DFT results

According to r2SCAN, TaMnFeGe (space group #216) has an average Bader charge of Ta of 1.01 e, an average Bader charge of Mn of -0.19 e, an average Bader charge of Fe of -0.45 e and an average Bader charge of Ge of -0.36 e.
At the r2SCAN level, PdCu₆Au (space group #187) shows an average Bader charge of Pd of -0.40 e, an average Bader charge of Cu of 0.16 e and an average Bader charge of Au of -0.55 e.
At the r2SCAN level, Ti2FeAs (space group P21/m) shows an average Bader charge of Ti of 1.30 e, an average Bader charge of Fe of -1.10 e and an average Bader charge of As of -1.49 e.
According to r²SCAN+U, CuCr₂WO₈ (space group #65) has an average Bader charge of Cu of 1.33 e, an average Bader charge of Cr of 2.06 e, an average Bader charge of W of 3.23 e and an average Bader charge of O of -1.09 e.
At the r²SCAN+rVV10 level, Y₆Bi₅Sb (space group #12) shows an average Bader charge of Y of 1.71 e, an average Bader charge of Bi of -1.70 e and an average Bader charge of Sb of -1.79 e.
According to r2SCAN, Sc₂NiIr (space group #123) has an average Bader charge of Sc of 1.57 e, an average Bader charge of Ni of -1.35 e and an average Bader charge of Ir of -1.78 e.
At the r²SCAN+U level, NpPu₄O₁₀ (space group #87) shows an average Bader charge of Np of 2.57 e, an average Bader charge of Pu of 2.51 e and an average Bader charge of O of -1.26 e.
According to r²SCAN+rVV10, Cr₃VTe₈ (space group #2) has an average Bader charge of Cr of 0.93 e, an average Bader charge of V of 1.15 e and an average Bader charge of Te of -0.49 e.
At the r2SCAN level, Ni4Al (space group Imma) shows an average Bader charge of Ni of -0.50 e and an average Bader charge of Al of 2.01 e.
According to r2SCAN, MgRh5 (space group Cm) has an average Bader charge of Mg of 1.59 e and an average Bader charge of Rh of -0.32 e.
According to r²SCAN+rVV10, RbBeInCl₄ (space group #11) has an average Bader charge of Rb of 0.86 e, an average Bader charge of Be of 1.72 e, an average Bader charge of In of 0.82 e and an average Bader charge of Cl of -0.85 e.
At the r2SCAN level, RuTa2O7F (space group Cmmm) shows an average Bader charge of Ru of 2.23 e, an average Bader charge of Ta of 3.10 e, an average Bader charge of O of -1.10 e and an average Bader charge of F of -0.74 e.
At the r2SCAN level, LaTaO₄ (space group #15) shows an average Bader charge of La of 2.24 e, an average Bader charge of Ta of 2.93 e and an average Bader charge of O of -1.29 e.
At the r2SCAN level, Ni₃C (space group #182) shows an average Bader charge of Ni of 0.31 e and an average Bader charge of C of -0.92 e.
According to r2SCAN, Zr2Rh5Ge (space group Pbam) has an average Bader charge of Zr of 1.75 e, an average Bader charge of Rh of -0.73 e and an average Bader charge of Ge of 0.13 e.
According to r2SCAN, CuP3O9 (space group P212121) has an average Bader charge of Cu of 1.67 e, an average Bader charge of P of 3.88 e and an average Bader charge of O of -1.48 e.
At the r²SCAN+rVV10 level, C2H4N2O2 (space group P21/c) shows an average Bader charge of C of 0.53 e, an average Bader charge of H of 0.31 e, an average Bader charge of O of -0.58 e and an average Bader charge of N of -0.58 e.
At the r2SCAN level, Sr₂CaMg₃ (space group #123) shows an average Bader charge of Sr of 1.14 e, an average Bader charge of Ca of 1.20 e and an average Bader charge of Mg of -1.16 e.
According to r2SCAN, ordered W₂.₅Mo₀.₅Cr₂ (space group #123) has an average Bader charge of W of -0.20 e, an average Bader charge of Mo of 0.02 e and an average Bader charge of Cr of 0.25 e.
According to r2SCAN, Mg₄NiAg₂ (space group #166) has an average Bader charge of Mg of 1.50 e, an average Bader charge of Ni of -1.51 e and an average Bader charge of Ag of -2.25 e.
According to r²SCAN+U, InGaUCl₆ (space group #163) has an average Bader charge of In of 0.86 e, an average Bader charge of Ga of 0.77 e, an average Bader charge of U of 2.42 e and an average Bader charge of Cl of -0.68 e.
According to r²SCAN+rVV10, C₇H₁₄O₆P₂ (space group #15) has an average Bader charge of C of 0.01 e, an average Bader charge of H of 0.09 e, an average Bader charge of P of 3.63 e and an average Bader charge of O of -1.43 e.
At the r2SCAN level, Hf₆PdTe₂ (space group #189) shows an average Bader charge of Hf of 0.95 e, an average Bader charge of Pd of -2.22 e and an average Bader charge of Te of -1.74 e.
At the r2SCAN level, Y₂RhZn (space group #38) shows an average Bader charge of Y of 1.55 e, an average Bader charge of Rh of -1.97 e and an average Bader charge of Zn of -1.12 e.